r2SCAN+rVV10 predicts that a Se vacancy with added 2 H near the interface of amorphous Al2O3 on monolayer WSe2 (1.6 Å into the monolayer WSe2 from interface 1) (remark: one site in one model; one charge is only metastable; includes a wider rearrangement of the stack; the same calculation in HSE06 missed its lab check) has a transition level above valence band of monolayer WSe2 (-2/-3) of 1.87 eV.